Sr4As2ClBr in P-1 was studied in DFT-r2SCAN, where its m$_{h}$* (harmonic average over directions) equals 0.381 m₀. Within mBJ, C$_{7}$H$_{7}$ClO$_{4}$ in No. 2 (at 2 GPa) is found to have a m$_{h}$* (harmonic average over directions) of 3.106 m₀.